Calculated properties

Tl2WO4 (P-3m1), (0001) surface by DFT-r2SCAN (remark: may be polar) → surface energy per unit area 0.36 J m-2
Ba₂CaH₆ (No. 164) by r2SCAN+rVV10 → net magnetic moment μ 0.00 μ_B/atom
Sr₂MgCl₆ (No. 147) by r2SCAN+rVV10 → formation energy per atom -2.66 eV/atom
orthorhombic indium tungstate by DFT-r2SCAN → theoretical density 5.07 g/cm^3, E_hull (compound itself excluded from the hull) 9 meV per atom, energy of cohesion 5.86 eV/atom
Pb2Sc4HfO12 (P-1), neutral O vacancy by DFT-r2SCAN → vacancy-induced change in total magnetic moment 0.00 μ_B
calcite-type zinc carbonate by DFT-r2SCAN → ion-clamped dielectric constant (r²SCAN) 3.24
Tl₂Mg₁₂Zn₁₂Te₁₃Se₁₃ (111) (No. 1) by DFT-r2SCAN → surface energy per unit area 0.49 J m-2
Mg4Rh6CuAs6 (Im-3m) by DFT-r2SCAN → formation energy per atom -0.61 eV/atom
BaAg₂SiS₄ (001) (No. 23) by r2SCAN+rVV10 → surface energy per unit area 0.52 J m-2
sodium disilicate (Na₂Si₂O₅) (No. 14) by DFT-r2SCAN → formation energy per atom -2.73 eV/atom; vs measured: formation enthalpy -2473.6 kJ/mol (monoclinic, 298 K)
ScNiAs (No. 216) by r2SCANh → calculated E_g^dir 1.73 eV, calculated E_g^SOC 0.88 eV, theoretical density 6.14 g/cm^3, E_hull (compound itself excluded from the hull) -50 meV per atom
WRe₂I₉ (No. 11) by DFT-HSE06 → calculated bandgap energy 0.38 eV
Mg22Ti6O27 (Cmmm) by DFT-r2SCAN → theoretical density 3.99 g/cm^3, E_hull (compound itself excluded from the hull) 33 meV per atom, energy of cohesion 5.45 eV/atom, DOS(E_F) 0.10 per eV per atom
Mg₄InPTe₄ (No. 44), carriers: holes by HSE06 with spin-orbit coupling where it matters, at 300 K → valence-band DOS effective mass m_d* from HSE06 0.76 m₀
Cs4CaI6 (R-3c) by DFT-HSE06 → calculated bandgap energy 4.90 eV
La₅RhSn₄ (010) (No. 63) by DFT-r2SCAN → surface energy per unit area 0.64 J m-2
Li₂₁Pd₁₆H₂₁ (No. 139) by DFT-r2SCAN → V/N 9.7 Å³/atom
Sr₂InTaO₆ (101̄) (No. 14) by DFT-r2SCAN → surface energy per unit area 1.35 J m-2
InAl₄Sb₅ (No. 44) by r2SCAN+rVV10 → total (electronic + ionic) dielectric constant ε_0 for screening of a point charge 12.3
Hf₂TiAl (No. 139) by DFT-r2SCAN → theoretical density 9.35 g/cm^3, E_hull (compound itself excluded from the hull) 55 meV per atom, energy of cohesion 5.47 eV/atom, DOS(E_F) 0.88 per eV per atom
CaTa₂Re₂Ru₄₅Os₆ (No. 187) by DFT-r2SCAN → net magnetic moment μ 0.00 μ_B/atom
Y₄AlN₃ (No. 194) by r2SCAN+rVV10 → shear modulus of elasticity 84 GPa, elastic modulus (E) 206 GPa
ZnAl2Te4 (I-4) by HSE06 with spin-orbit coupling where it matters, at 300 K → valence-band DOS effective mass m_d* from HSE06 0.72 m₀
BaSrGaSbO₆ (No. 216) by DFT-HSE06 → calculated bandgap energy 2.64 eV
Sc7Ta2N7 (R3m) by DFT-r2SCAN → V/N 12.4 Å³/atom
CaB₂C₂ (No. 140) by HSEsol → calculated E_g^dir 1.62 eV, theoretical density 2.75 g/cm^3, E_hull (compound itself excluded from the hull) -70 meV per atom
thallium(III) chloride (TlCl₃) (No. 167) by r2SCAN+rVV10 → theoretical density 5.02 g/cm^3, E_hull (compound itself excluded from the hull) 42 meV per atom, energy of cohesion 2.47 eV/atom; vs measured: TlCl3 (C2/m): density 4.7 g/cm³ (298 K), cohesive energy 209 kcal/mol (298 K)
ReIr₃Al₅ (No. 65) by DFT-r2SCAN → theoretical density 12.15 g/cm^3, E_hull (compound itself excluded from the hull) 32 meV per atom, energy of cohesion 6.00 eV/atom, DOS(E_F) 0.16 per eV per atom
HgPtO2 (P21/c) by DFT-r2SCAN → shear modulus of elasticity 26 GPa, elastic modulus (E) 72 GPa
LiCuO₂ (No. 59) by r2SCAN+U+rVV10 → net magnetic moment μ 0.00 μ_B/atom
AlNbTe₂I₅ (No. 12) by r2SCAN+rVV10 → formation energy per atom -0.57 eV/atom
β-cadmium oxalate by r2SCAN+rVV10 → formation energy per atom -1.31 eV/atom